Calculated properties

At the rev-vdW-DF2 level, orthorhombic silver aluminum ditelluride (space group Amm2) (at 2 GPa) shows an average DOS within approximately ±0.2 eV of the Fermi level of 0.244 states/eV per atom and an average vF of 8.880 10⁵ m/s.
According to PBEsol+D3(BJ), hexagonal Zn5Ga (space group P-6m2) (-1.5% uniaxial strain along [1-100]) (remark: doubtful: the k-mesh, or the interpolation on it, may be too coarse) has an average DOS within approximately ±0.2 eV of the Fermi level of 0.261 states/eV per atom.
According to optB88-vdW, InGaNAs (space group R3m) has an average DOS within approximately ±0.2 eV of the Fermi level of 0.301 states/eV per atom.
At the GGA-PBE level, trigonal WZrSSe3 (space group P3m1) (remark: doubtful) shows an average DOS within approximately ±0.2 eV of the Fermi level of 0.183 states/eV per atom.